First-principles data

formula; space group; method; remark; result
RbYIn2I6; R3; DFT (r2SCAN); without LO-TO splitting; highest optical phonon frequency at Γ 151 cm-1
HfMoPt4; Pmmm; PET-MAD-S 1.6 (machine-learned potential); -; incompressibility 216 GPa
La4PAsSb2; P2/m; PET-OMat-S (machine-learned potential); -; ΔEf -1.40 eV atom⁻¹
KTiO3; C2/m; HSEsol+SOC; without LO-TO splitting; highest optical phonon frequency at Γ 1008 cm-1